Calculated properties

formula  system  method  remark  stable charge state q for any EF in the a-InGaZnO4 gap [e]
Sn_Ga with an additional H near the a-SiO2/a-InGaZnO4 interface, model 2  within non-crystalline InGaZnO4, 6.3 Å from interface no. 1  r2SCAN  one site in one model; shallow levels aren't counted  2
Mg substituting for Ga, with H added, near the a-Al2O3/a-InGaZnO4 interface  within non-crystalline InGaZnO4, 2.3 Å from interface no. 1  TASK  one site in one model; shallow levels aren't counted  0.00